Computed values

VCu6In (P4/mmm)
functional: r2SCAN meta-GGA
remark: not the ground state
elastic constant C13: 132.4 GPa
elastic constant C33: 143.8 GPa
elastic constant C44: 87.87 GPa
highest spin moment of any atom: 1.993 μ_B
Poisson's ratio from the Hill-averaged bulk and shear moduli: 0.371
polycrystalline longitudinal sound velocity: 4.648 km s⁻¹

PdTe5 (C2/m), -1% equibiaxial strain in (001)
functional: PET-OMat-S (machine-learned potential)
energy relative to the unstrained structure: 0.795 meV/atom
avg. in-plane stress (+ = tension): -0.453 GPa

Ti7Cu (I4/mmm)
functional: DFT (PBEsol)
density of states within about 0.2 eV of the Fermi energy: 1.327 states/eV per atom

Rb2AlGaS4 (C2)
functional: DFT (PBEsol)
average volume per atom: 31 Å³/atom

Zr3GeO8 (I-42m), at 4.5 GPa
functional: HSE12
theoretical bandgap: 6.3 eV

Ga4P3As (I-42m)
functional: HSE06 hybrid DFT
theoretical lowest direct band-gap energy E_dir: 2.247 eV
median ħω of optical transitions: 5.328 eV

Ag2ZnAlTe4 (C2)
functional: r2SCAN meta-GGA
lattice constant a: 8.927 angstrom
lattice constant b: 12.15 angstrom
lattice parameter c: 6.313 angstrom
theoretical density: 5.613 g/cm3
mean nearest-neighbour distance: 2.668 angstrom

HfPt2S2Se4 (P3m1), at 1.5 GPa
functional: HSE12s
theoretical lowest direct band-gap energy E_dir: 1.415 eV